{"compound": "Fe4GaAl3", "space_group": "Pmmm", "system": "Al and Ga on each other's sites, charge: 0", "method": "r²SCAN", "site-exchange energy for two neighboring atoms [eV]": 0.01}